| Crystal | System | Functional | Remark | Result |
|---|---|---|---|---|
| amorphous HfO2 layer between (001)-oriented Ti3AlC electrodes | Al atom (bonded to 1 O at 2.01 Å and 8 Ti at 2.74 to 3.12 Å; in the electrode's outer plane) in a stack | LAK ΔSCF on r2SCAN geometries | atoms' shifts narrowly missed their lab check; one small model of the interface; the stack's own moments are left out | core-level Al 2p binding energy (from the Fermi level, calibrated to one measured line) 72.56 eV |
| amorphous Al2O3 between TaN(001) electrodes with 4.8 more O per nm² | added Al atom (bonded to 1 O at 1.76 Å and 3 N at 1.83 to 2.00 Å; 0.3 Å outside the electrode's outer plane) at Al on Ta's site (0.3 Å outside the electrode's outer plane) in a stack | LAK ΔSCF on r2SCAN geometries | atoms' shifts narrowly missed their lab check; one small model of the interface; the stack has a lower, rebuilt form; the oxide's binding energies are probably too high | core-level Al 2p binding energy (from the Fermi level, calibrated to one measured line) 74.46 eV |
| amorphous Al2O3 layer between (001)-oriented TiN electrodes | Al atom (bonded to 4 O at 1.86 to 1.99 Å and 1 N at 1.92 Å; 2.1 Å into the amorphous Al2O3 from the electrode's outer plane) in a stack | PBEsol ΔSCF on r2SCAN geometries | atoms' shifts narrowly missed their lab check; one small model of the interface; the stack has a lower, rebuilt form; the oxide's binding energies are probably too high | core-level Al 2p binding energy (from the Fermi level, calibrated to one measured line) 75.68 eV |
| Al0.25Ga0.75N with Si3N4 films on its polar faces | mean line of the regular Al atoms inside the Al0.25Ga0.75N in a stack | PBEsol ΔSCF on HSE06 geometries | one small model of the interface | core-level Al 2p binding energy (from the valence band maximum of Al0.25Ga0.75N, calibrated to one measured line) 72.27 eV |
| TiN(001)/monoclinic ZrO2(010)/TiN(001) capacitor with excess oxygen (5.5 atoms/nm²) | added Al atom (bonded to 6 O at 1.82 to 2.08 Å; 2.0 Å into the monoclinic ZrO2(010) from the electrode's outer plane) at Al on N's site (2.0 Å into the monoclinic ZrO2(010) from the electrode's outer plane) in a stack | LAK ΔSCF on r2SCAN geometries | atoms' shifts narrowly missed their lab check; one small model of the interface; includes a wider rearrangement of the stack; atoms move off their sites; the oxide's binding energies are probably too high | core-level Al 2p binding energy (from the Fermi level, calibrated to one measured line) 74.91 eV |
| Al0.25Ga0.75N with SiO2 films on its polar faces | mean line of the regular Al atoms inside the Al0.25Ga0.75N in a stack | r2SCAN ΔSCF on HSE06 geometries | one small model of the interface | core-level Al 2p binding energy (from the valence band maximum of Al0.25Ga0.75N, calibrated to one measured line) 72.07 eV |
| W(110)/m-HfO2(010)/W(110) stack with 5.6 extra O atoms per nm² | added Al atom (bonded to 1 O at 1.87 Å and 10 W at 2.69 to 3.19 Å; in the electrode's outer plane) at Al on W's site (in the electrode's outer plane) in a stack | PBEsol ΔSCF on r2SCAN geometries | atoms' shifts narrowly missed their lab check; one small model of the interface; the oxide's binding energies are probably too high | core-level Al 2p binding energy (from the Fermi level, calibrated to one measured line) 72.97 eV |
| amorphous Al2O3 between Pt(111) electrodes | Al atom (bonded to 3 O at 1.74 to 1.78 Å and 1 Pt at 2.45 Å; 2.1 Å into the amorphous Al2O3 from the electrode's outer plane) in a stack | r2SCAN ΔSCF | atoms' shifts narrowly missed their lab check; one small model of the interface; the oxide's binding energies are probably too high | core-level Al 2p binding energy (from the Fermi level, calibrated to one measured line) 72.91 eV |